First-principles data

1. RbAt$_{2}$F [P4/mmm]: r2SCAN+rVV10 volume 36.6 Å³ per atom
2. Tl$_{3}$GeF$_{7}$ [Cm]: HSE theoretical band gap 4.23 eV